PBEsol ΔSCF on r2SCAN+rVV10 geometries run on amorphous InGaZnO4 with 6.9 OH per nm², Cl atom (bonded to Ga of the surface) of reacted SiHCl3 (split into Cl2HSi (on O) and Cl (on Ga)), coverage 0.86 per nm² (remark: its lab check passed, but had no case like this; one small patch, and a learned potential made the glass; the surface is metastable, as it has a lower form; other products may be lower) finished: EB(Cl 2p3/2) (adsorbate-free surface E_vac = 0, calibrated to one experimental line) = 203.48 eV
HSE06 ΔSCF on r2SCAN+rVV10 geometries run on a-SiO2 with OH coverage of 4.1 nm⁻², Cl atom (in Cl3Ta; bonded to Ta; accepting an H bond from O; Cl-Ta 2.37 Å) of the adsorbed product of the step O-H* + O-TaCl4* → (O)2TaCl3* + HCl (earlier: TaCl5 binds at O-H and loses Cl as HCl), adsorbed at a surface density of 0.69 × 10¹⁴ per cm² (remark: its lab check passed, but had no case like this; one small patch, and a learned potential made the glass; the surface is metastable, as it has a lower form; the product may have lower forms) finished: EB(Cl 2p3/2) (adsorbate-free surface E_vac = 0, calibrated to one experimental line) = 204.92 eV
r2SCAN ΔSCF on r2SCAN+rVV10 geometries run on bare (110) face of RuAl, Cl atom (bonded to Al and 2 Ru of the surface; one of 2 alike) of reacted Cl2 (split into 2 × Cl (on Al and Ru)), adsorbed at a surface density of 1.00 × 10¹⁴ per cm² (remark: its lab check passed, but had no case like this; other products may be lower) finished: binding energy Eb of the chlorine 2p3/2 level with respect to the Fermi energy after calibration to one experimental line = 198.94 eV
RPBE ΔSCF on r2SCAN+rVV10 geometries run on bare Mo(110), Cl atom (bonded to 3 Mo of the surface; one of 4 alike) of reacted MoCl5 (split into ClMo (on Mo) and 4 × Cl (on Mo)), coverage 0.89 per nm² (remark: its lab check passed, but had no case like this; other products may be lower) finished: binding energy Eb of the chlorine 2p3/2 level with respect to the Fermi energy after calibration to one experimental line = 199.39 eV
PBEsol ΔSCF on r2SCAN+rVV10 geometries run on distorted, bare (100) slab of cubic TaN, Cl atom (bonded to Ta of the surface) of reacted SiMe3Cl (split into C3H9Si (on Ta) and Cl (on Ta)), adsorbed at a surface density of 0.65 × 10¹⁴ per cm² (remark: its lab check passed, but had no case like this; the thin slab distorts; the surface is metastable, as it has a lower form; the slab is probably too thin, so it may be 0.4 eV off; other products may be lower) finished: binding energy Eb of the chlorine 2p3/2 level with respect to the Fermi energy after calibration to one experimental line = 198.44 eV
PBEsol ΔSCF on r2SCAN+rVV10 geometries run on hydroxylated monoclinic HfO2(-111), with 2.3 terminal OH and 2.3 bridging OH per nm², Cl atom (in Cl3Zr; bonded to Zr, and to Hf of the surface; Cl-Zr 2.61 Å, Cl-surface Hf 2.71 Å) of the adsorbed product of the step O-H* + ZrCl4 → O-ZrCl3* + HCl, coverage 0.76 per nm² (remark: its lab check passed, but had no case like this; the product may have lower forms) finished: EB(Cl 2p3/2) (adsorbate-free surface E_vac = 0, calibrated to one experimental line) = 203.52 eV
PBEsol ΔSCF on r2SCAN+rVV10 geometries run on bare NiSi(010), in the setting Pnma, whose b is the shortest axis, Cl atom (in BCl2; bonded to B, and to Ni of the surface) of reacted BCl3 (split into BCl2 (on Ni and Si) and Cl (on Si)), coverage 0.89 per nm² (remark: its lab check passed, but had no case like this; the thin slab distorts; the surface is metastable, as it has a lower form; other products may be lower) finished: binding energy Eb of the chlorine 2p3/2 level with respect to the Fermi energy after calibration to one experimental line = 198.72 eV
PBEsol ΔSCF on r2SCAN+rVV10 geometries run on pristine C54 TiSi2(001), Cl atom (bonded to Hf, and to Ti of the surface; one of 3 alike) of intact adsorbed HfCl4, adsorbed at a surface density of 0.64 × 10¹⁴ per cm² (remark: its lab check passed, but had no case like this; the thin slab distorts; the surface is metastable, as it has a lower form; partly dissociated, with a bond stretched by over 18%) finished: binding energy Eb of the chlorine 2p3/2 level with respect to the Fermi energy after calibration to one experimental line = 199.12 eV
r2SCAN ΔSCF on r2SCAN+rVV10 geometries run on hydroxylated α-Al2O3(0001), with 15.3 bridging OH per nm², Cl atom (bonded to Si; accepting 2 H bonds from O; one of 2 alike) of intact adsorbed Si2Cl6, coverage 0.73 per nm² (remark: its lab check passed, but had no case like this; partly dissociated, with a bond stretched by over 18%; a bond of the surface opens) finished: EB(Cl 2p3/2) (adsorbate-free surface E_vac = 0, calibrated to one experimental line) = 202.19 eV
HSE06 ΔSCF on r2SCAN+rVV10 geometries run on dimerized Si(100) (2×1) with a monolayer of Cl, one on each dimer atom, Cl atom (in Cl2MoO2; bonded to Mo; one of 2 alike) of reacted MoO2Cl2 (turned into Cl3MoO2 (with Cl from the slab, on Si)), adsorbed at a surface density of 0.85 × 10¹⁴ per cm² (remark: its lab check passed, but had no case like this; other products may be lower; less sure, as electrons probably drifted into a level that the hole pulls down) finished: EB(Cl 2p3/2) (adsorbate-free surface E_vac = 0, calibrated to one experimental line) = 203.94 eV
HSE06 ΔSCF on r2SCAN+rVV10 geometries run on β-Si3N4 (0001) with surface densities of 6.0 nm⁻² for NH2 and 6.0 nm⁻² for NH, Cl atom (in C2H6ClSi; bonded to Si; accepting an H bond from N) of the adsorbed product of the step N-H* + SiMe3Cl → N-SiMe2Cl* + CH4, adsorbed at a surface density of 0.67 × 10¹⁴ per cm² (remark: its lab check passed, but had no case like this; the product may have lower forms) finished: EB(Cl 2p3/2) (adsorbate-free surface E_vac = 0, calibrated to one experimental line) = 203.73 eV
RPBE ΔSCF on r2SCAN+rVV10 geometries run on bare Ir(111), Cl atom (in Cl4Ta; bonded to Ta, and to Ir of the surface; one of 3 alike) of the adsorbed product of the step TaCl5 → TaCl4* + Cl*, coverage 0.98 per nm² (remark: its lab check passed, but had no case like this; the product may have lower forms) finished: binding energy Eb of the chlorine 2p3/2 level with respect to the Fermi energy after calibration to one experimental line = 198.72 eV
RPBE ΔSCF on r2SCAN+rVV10 geometries run on bare Ru(0001), Cl atom (bonded to 3 Ru of the surface; one of 3 alike) of the adsorbed product of the step TiCl2* → TiCl* + Cl* (earlier: TiCl4 dissociates at its bond to Cl, then the fragment gives Cl to the face), coverage 0.99 per nm² (remark: its lab check passed, but had no case like this; the product may have lower forms) finished: binding energy Eb of the chlorine 2p3/2 level with respect to the Fermi energy after calibration to one experimental line = 198.94 eV
r2SCAN ΔSCF on r2SCAN+rVV10 geometries run on bare (100) face of TiN, Cl atom (bonded to Zr, and to Ti of the surface; one of 4 alike) of intact adsorbed ZrCl4, adsorbed at a surface density of 0.86 × 10¹⁴ per cm² (remark: its lab check passed, but had no case like this) finished: binding energy Eb of the chlorine 2p3/2 level with respect to the Fermi energy after calibration to one experimental line = 199.47 eV
PBEsol ΔSCF on r2SCAN+rVV10 geometries run on (111)-oriented CoSi2 with a bare surface ending in the atomic planes Si, Co, Si, Cl atom (in Cl3Mo; bonded to Mo, and to Si of the surface; one of 3 alike) of reacted MoCl5 (split into Cl3Mo (on Co and Si), Cl (on Co and Si) and Cl (on Si)), adsorbed at a surface density of 0.91 × 10¹⁴ per cm² (remark: its lab check passed, but had no case like this; other products may be lower) finished: binding energy Eb of the chlorine 2p3/2 level with respect to the Fermi energy after calibration to one experimental line = 198.61 eV
r2SCAN ΔSCF on r2SCAN+rVV10 geometries run on pristine Co(0001), Cl atom (in Cl3Hf; bonded to Hf, and to Co of the surface) of the adsorbed product of the step HfCl4 → HfCl3* + Cl*, adsorbed at a surface density of 1.19 × 10¹⁴ per cm² (remark: its lab check passed, but had no case like this; the product may have lower forms) finished: binding energy Eb of the chlorine 2p3/2 level with respect to the Fermi energy after calibration to one experimental line = 198.89 eV